antiparallel bilayer of GaSe-type AlTe on InSe in AbbA AccA stacking, atomic planes listed from the bottom, A/B/C for anions, layers strained to share one in-plane unit cell by r2SCAN+rVV10 (remark: not checked against measurements) => energy relative to AbbA BaaB stacking 79.95 meV per unit cell, interlayer spacing between the facing atomic planes 4.096 Å, electrostatic potential step (vacuum above minus below) 61.0 mV
a-Si$_{3}$N$_{4}$ with 4.3 NH$_{2}$/nm² and 4.3 NH/nm², Hf atom (bonded to 4 Cl, and to 2 N of the surface) of intact adsorbed HfCl4, surface coverage 0.86 nm⁻² by r2SCAN+rVV10 (remark: one small patch, and a learned potential made the glass; the surface is metastable, as it has a lower form) => shortest bond length Hf-Cl 2.34 Å, longest bond length Hf-Cl 2.45 Å, shortest bond length Hf-N (to the surface) 2.32 Å, longest bond length Hf-N (to the surface) 2.36 Å, height above the adsorbate-free surface's top heavy atom 0.8 Å
polar orthorhombic (Pca21) ZrO2 with Ge on 9.38% of the cation sites, stress-free, one quasi-random Zr29Ge3O64 cell, single domain, axis 1 the long one and 3 along the polarization as counted from fluorite by LDA (remark: not checked against measurements) => elastic constant C44 69 GPa, elastic constant C55 56 GPa, elastic constant C66 100 GPa
an O vacancy near the interface of HfO2/SiO2 on Si0.75Ge0.25(001) strained to Si, 2.6 Å into the amorphous SiO2 from interface 1, the upper (001) face of Si0.75Ge0.25 against SiO2, total charge 0, reaction: among the atoms of Si-Si + H2, a step that breaks H-H and forms Hf-O, Si-H and Si-H by r2SCAN (remark: one path at one site in one model; the reactants have a lower arrangement; not checked against measurements) => energy of the initial state relative to the neutral site alone and H2 in the gas 0.23 eV
intermediate formed when Al(CH$_{3}$)$_{2}$Cl undergoes gas-phase ligand exchange with AlI$_{3}$ to yield Al(CH$_{3}$)$_{2}$I and AlClI$_{2}$, spin multiplicity 1, containing both the breaking and the forming bonds by r2SCAN-D4//ωB97X-D3(BJ) (remark: not checked against measurements) => enthalpy at 298 K relative to the separated reactants -114.4 kJ/mol
C$_{2}$H$_{2}$ adsorbed on the Mo(110) surface precovered with 10.7 × 10^14 O atoms/cm², periodic surface cell of 1.12 square nanometres by RPBE//rev-vdW-DF2 (remark: the same calculation in rev-vdW-DF2 missed its lab check on clean surfaces; the layer has a lower arrangement that the search missed) => adsorption energy (negative if bound) -2.64 eV, change in adsorption energy from the clean surface (positive if weaker) 0.77 eV
(100) surface of β-ZrF$_{4}$, ligand transfer F* + Hhfac → hfac* + HF, which hands hfac to a top Zr atom (originally bonded to 6 F), in-plane supercell area: 1.54 nm2 by ωB97M-V//r2SCAN+rVV10 (remark: r2SCAN+rVV10 missed its lab check on barriers) => activation barrier (from the adsorbed state) 0.62 eV, transition-state energy (relative to the separated reactants) -0.80 eV, reverse barrier (from the adsorbed products) 0.42 eV, overall barrier (largest rise from any state to a later one, desorption included) 0.75 eV
decomposition of adsorbed CHCCH to adsorbed CHC and CH over Ni/Si-terminated NiSi(111) with 10.4 preadsorbed silicon atoms per square nanometer, periodic surface cell of 1.16 square nanometres by rev-vdW-DF2 (remark: this method missed its lab check on clean surfaces' barriers; the surface itself rearranges) => activation barrier from the adsorbed reactant 2.26 eV, reverse activation barrier from the separately adsorbed products 2.39 eV, energy of the transition state less that on the clean surface, both relative to the gas 0.50 eV
non-crystalline InGaZnO$_{4}$ formed by cooling at 3 kelvin per picosecond, Ga atom (bonded to 5 O; 3.63 Å from the defect) at interstitial H (charge +1; as a hydroxyl; nearest metals Ga at 2.3 Å, In at 2.5 Å, In at 2.8 Å, In at 3.1 Å and Zn at 3.2 Å) by r2SCAN (remark: not checked against measurements; a learned potential made the glass; without the cell's charged background, about 0.2 eV higher per unit of positive charge; with the core hole its sign may differ) => initial-state Ga 1s binding-energy shift (relative to its element's mean in the defect-free film) 0.03 eV, initial-state Ga 1s binding-energy shift (relative to the same atom without the defect) 0.14 eV
otherwise H-covered Si(001)-2×1, reaction GeCl4(g) → GeCl3* + Cl* (dissociative adsorption) at the two atoms of one dimer (bare Ge and bare Ge), 2.36 nm² cell by transition-state theory on RPBE//r2SCAN+rVV10 (remark: r2SCAN+rVV10 missed its lab check on barriers) => log10 of the rate of crossing the barrier in s⁻¹ (from the gas at 1 Torr, per free site, 400 °C) -2.6, log10 of the rate of crossing the barrier in s⁻¹ (from the gas at 1 Torr, per free site, 600 °C) -1.6, log10 of the rate of crossing the barrier in s⁻¹ (from the gas at 1 Torr, per free site, 800 °C) -0.9, log10 of the rate of crossing the barrier in s⁻¹ (from the gas at 1 Torr, per free site, 1000 °C) -0.4
aqueous [Ni(OH)4]²⁻, distorted tetrahedral, triplet by B3LYP-D4/C-PCM with no outer waters => highest harmonic wavenumber 3809 cm-1
clean CoSi$_{2}$(111) surface with Si–Co–Si trilayer termination, surface Si atom (bonded to 3 Co and Si, and to N of the adsorbate; level with the adsorbate-free surface's top heavy atom; one of 2 alike) beside intact adsorbed SiMe2(NMe2)2, surface coverage 0.91 nm⁻² by r2SCAN ΔSCF on r2SCAN+rVV10 geometries (remark: its lab check passed, but had no case like this) => core-level Si 2p3/2 binding energy (from the Fermi level, calibrated to one measured line) 99.34 eV, core-level Si 2p3/2 binding-energy shift (relative to the substrate's own line) -0.05 eV, initial-state part of the Si 2p3/2 shift (relative to the substrate's own line) 0.11 eV, final-state (screening) part of the Si 2p3/2 shift (relative to the substrate's own line) -0.16 eV
amorphous In-Ga-Zn-O (In:Ga:Zn = 5:1:6), In atom (bonded to 6 O; 2.70 Å from the defect) at interstitial H (charge +1; as a hydroxyl; nearest metals Zn at 2.4 Å, Zn at 2.6 Å, In at 2.7 Å, In at 2.9 Å and Zn at 3.0 Å) by LAK on r2SCAN geometries (remark: such values missed their lab check, which had only other elements; a learned potential made the glass) => quadrupole coupling C_Q of ¹¹⁵In -222 MHz
CH$_{3}$CCH$_{2}$ on Co/Si-terminated CoSi(100) by r2SCAN+rVV10//rev-vdW-DF2 (remark: the same calculation in rev-vdW-DF2 missed its lab check; the slab's lower magnetic state isn't used) => formation energy (against CH4(g) and H2(g)) 2.13 eV
gaseous RuCpCl(CO)⁻, doublet, anion of: carbonylchloro(cyclopentadienyl)ruthenium by ωB97X-D3(BJ) => zero-point energy 2.529 eV
TiO$_{2}$ in the rutile structure with Ge occupying 1 of the Ti sites in 16 formula units, stress-free, space group Fmmm by r2SCAN+rVV10 (remark: not checked against measurements) => effective coordination number of Ge 6, largest displacement of Ge from its ideal site 0.00 Å, largest displacement of O from its ideal site 0.05 Å